compound & space group & method & result \\
\hline
NaBrO2 (sodium bromite) & P2_1/c & r2SCAN shifted to the HSE06 gap & principal index of refraction at λ = 589 nm with vibration direction 39° from c 1.70; refractive index nb at 589 nm 1.76; real part of the refractive index at 589 nm with the electric field 10° off the a axis 2.03 \\
Rb3TiF7 & P4/mbm & r²SCAN & B/G 2.15; longitudinal sound velocity 3.56 km s⁻¹; transverse acoustic velocity 1.91 km s⁻¹; Debye velocity 2.13 km s⁻¹; ΘD 244 K; minimal lattice thermal conductivity (k_min) 0.61 W/m-K \\
La2InGa2 & C2/m & r²SCAN & average net Bader charge per La atom 1.23 e; average net Bader charge per In atom -0.48 e; average net Bader charge per Ga atom -0.99 e \\
Ac3Cu2MnO9 & P-3m1 & r2SCAN+U & actinium 5f occupation number per atom 0.4; centre of gravity of the occupied Ac 5f states with respect to the top of the valence band -2.90 eV; oxygen 2p occupation number per atom 4.9; centre of gravity of the occupied O 2p states with respect to the top of the valence band -2.79 eV \\
Pd2ZnIn & P4/mmm & r²SCAN & volume per atom 16 A^3/atom \\
Ti4In3Al & P4/mmm & r²SCAN & average net Bader charge per Ti atom 0.82 e; average net Bader charge per In atom -0.83 e; average net Bader charge per Al atom -0.79 e \\
PdCu4Ag & Cmmm & r²SCAN & enthalpy of formation 0.0 eV/atom \\
NaV2O4 & Pmmn & r2SCAN+U & CBM effective mass 2.90 m_e \\